Calculated properties

According to PBEsol, BaYNO(110) surface [Pca2<sub>1</sub>] (10.9-Å-thick slab) has an ionisation energy of 2.25 eV.

According to PBEsol+D3(BJ), HgZnO<sub>2</sub>(110) surface [I-42d] (3.5-Å-thick slab) has an ionisation energy of 5.77 eV.

According to r2SCAN, calcium titanium trioxide(10-11) surface [R-3] (13.1-Å-thick slab) has an ionisation energy of 5.27 eV.

At the HSE03 level, Al<sub>5</sub>P<sub>2</sub>Sb<sub>3</sub>(11-20) surface [R3m] (4.2-Å-thick slab) shows an ionisation energy of 5.83 eV.

According to HSE06, a two-dimensional structure of BiSF (remark: doubtful) has an ionisation energy of 7.59 eV.

At the r2SCAN level, a two-dimensional structure of scandium orthotantalate [P2/m] (1 ML) shows an ionisation energy of 8.36 eV.

At the r2SCAN level, a (110)-oriented slab of Cs<sub>2</sub>NaScH<sub>6</sub> (roughly 9 Å in thickness, outermost H sites occupied by Br) shows an ionisation energy of 4.89 eV.

At the HSE06 level, Rb<sub>2</sub>Se<sub>5</sub>(010) surface [C2/m] (21.2-Å-thick slab) shows an ionisation energy of 4.67 eV.